DFT results

[r²SCAN+U] triclinic B2BrCeO4 (space group #2): spin splitting between the valence band edges = 0.92 eV, width of the fully spin-polarized energy window above the CBM = 0.85 eV
[r²SCAN+rVV10] triclinic Br12FeY7 (space group #2): spin splitting between the valence band edges = 0.16 eV, width of the fully spin-polarized energy window above the CBM = 0.03 eV